Simulation summary

formula  symmetry  case  theory  remark  isotropic ³¹P hyperfine coupling a [MHz]  axial ³¹P hyperfine coupling b (A∥ = a + 2b) [MHz]
zinc-blende GaP  F-43m  Mg on Ga's site next to Zn on Ga's site, charge -1, spin 1/2, about Cs symmetry, nucleus: P with 4 Ga at 2.36 to 2.37 Å, 7.54 Å from the atom with the most spin  PBEsol on HSE06 geometries  probably depends on the cell's size; the isotropic part lacks core polarization; in a test radical the isotropic part was over 25% off the all-electron value  12.3  11.5